Computed values

- monoclinic Sc$_{3}$Zn$_{2}$InO$_{8}$ in Cm: DFT-PBE conduction-band effective mass 0.33 m0